DFT results

Calculations on a Ca_Al center in wurtzite aluminum nitride (charge 0, spin 1/2, about Cs symmetry, nucleus: N with 4 Al at 1.86 to 1.90 Å, 2.78 Å from the atom with the most spin, mean of 2 alike) with r2SCAN on HSE06 geometries (remark: in a test radical the isotropic part was over 25% off the all-electron value) yield an a_iso(¹⁴N) of 4.63 MHz and a ¹⁴N anisotropic hyperfine constant b (A∥ = a + 2b) of 3.56 MHz.

Calculations on N₂H₄(ads) → NH₂NH(ads) + H(ads) on Mo(321) at a N(CH₃)₂ precoverage of 3.6 nm⁻² (simulation cell of 1.11 nm² in the surface plane) with harmonic transition-state theory on rev-vdW-DF2 (remark: this method missed its lab check on clean surfaces' barriers) yield a lg(k_fwd/s⁻¹) at 200 °C of 9.5, a lg(k_fwd/s⁻¹) at 300 °C of 10.1, a lg(k_fwd/s⁻¹) at 400 °C of 10.6 and a log10(k_rev/s⁻¹) at 300 °C, per site at unit coverages of -3.2.

With r2SCAN ΔSCF on r2SCAN+rVV10 geometries, we obtain for an S atom (bonded to H and C, and to Hf of the surface) of intact adsorbed EtSH on hydroxylated monoclinic HfO2(-111), with 2.3 terminal OH, 2.3 bridging OH and 2.3 H2O per nm² (coverage 0.76 per nm²) (remark: its lab check passed, but had no case like this) a S 2p3/2 binding energy (referenced to the vacuum level of the adsorbate-free surface, calibrated to one measured line) of 168.71 eV.

With harmonic transition-state theory on RPBE//rev-vdW-DF2, we obtain for the reaction Ti(N(CH3)2)3(Cp)* → Ti(N(CH3)2)3* + (Cp)* on Si-terminated C54-TiSi2(111) precovered with 7.7 CH3 per nm² (simulation cell of 1.82 nm² in the surface plane) (remark: the surface itself rearranges; an adsorbed state may be short-lived; only an estimate, as no saddle converged; may be too fast, as any rise to the separated fragments isn't counted; the reactant is unbound in this method, so this means little) a lg(k_fwd/s⁻¹) at 200 °C of -11.1, a lg(k_fwd/s⁻¹) at 300 °C of -6.7 and a lg(k_fwd/s⁻¹) at 400 °C of -3.6.